Computed values

Calculations on Sn2InAu2Sb (P-4m2) with PBEsol yield a resistivity ρ at 300 K of 20.0 μΩ·cm. Calculations on WNbSiC3 (P3m1) (+0.8% equibiaxial strain in (10-10)) with r2SCAN yield a lowest ω_opt(Γ) (< 0 if imaginary) of 90.03 1/cm. Calculations on BiAgCaBa (F-43m) with TM yield an E_form of -0.56 eV atom⁻¹. With HSEsol, we obtain for Ga3Al2P3Se3 (Pm) a bulk modulus K of 62 GPa. Calculations on PbSi2Ge (Cm) with r2SCAN yield an average volume per atom of 25.2 Å3/atom. With PBEsol+DMFT, we obtain for Pt2VS6 (C2/m) (at the lattice parameters of SnPt2S6) a largest local d moment surviving at long times in the paramagnet of 1.180 μB, a largest instantaneous d-electron local moment of 1.957 μB and a mass enhancement m*/m of 2.076. With PBEsol, we obtain for In2TlCsI4 (P2/m) (-0.5% uniaxial strain parallel to [010]) (remark: without LO-TO splitting) a highest-frequency Γ mode without LO–TO splitting of 82 1/cm. With optB86b-vdW+U, we obtain for Zn4MgO5 (R-3m) (remark: doubtful) a hole effective mass m_h* harmonically averaged over directions of 1.149 m₀. With r2SCAN, we obtain for barium diazenide (C2/c) an electron-phonon mass enhancement parameter λ of 0.283 and a 300 K electron mean free path of 9.453 nm. With HSE06, we obtain for In2Y2SeS5 (P1) (remark: doubtful: it includes the strain energy of another functional's geometry) a mixing enthalpy with respect to R3c YInSe3 and R3c YInS3 of 3.321 meV per atom. Calculations on AgIn3P2Te2 (P-4m2) with r2SCAN (remark: without LO-TO splitting) yield a highest-frequency Γ mode without LO–TO splitting of 306 1/cm. Calculations on AlIn3ScN5 (R3m) (+1% uniaxial strain parallel to [1-100]) with HSE06 yield a mean transverse strain ε_trans of -0.304 %.